{"formula": "OH-terminated α-cristobalite SiO2(101) with 4.9 single Si-OH groups per nm²", "case": "band of the rock of CH3 bonded to Si (mixed with the antisymmetric Si-C stretch of CH3 bonded to Si; the 2nd highest in wavenumber of 3 such; 2 modes per cell) at the reacting site after the step Hf-O-H* + SiMe3(NMe2) → Hf-O-SiMe3* + HNMe2 (earlier: HfCl4 binds at O-H and loses Cl as HCl, then H2O replaces the grafted group's Cl with OH, releasing HCl (three times)), 1.6 nm² per periodic cell", "xc": "rev-vdW-DF2", "remark": "such values missed their lab check in r2SCAN+rVV10; another conformer than in r2SCAN+rVV10; the product may have lower forms", "harmonic vibrational frequency (intensity-weighted average) [cm^-1]": 745}
{"formula": "β-Si3N4(0001) with 6.0 OH and 6.0 NH per nm²", "case": "band of the N-H stretch of weakly hydrogen-bonded NH bonded to two Si (one mode per cell) at the reacting site after the step O-H* + HfCl4 → O-HfCl3* + HCl, 1.5 nm² cell", "xc": "r2SCAN+rVV10", "remark": "such values missed their lab check in r2SCAN+rVV10; the product may have lower forms", "harmonic frequency ω [cm^-1]": 3476, "harmonic wavenumber with deuterium substituted for hydrogen [cm^-1]": 2540}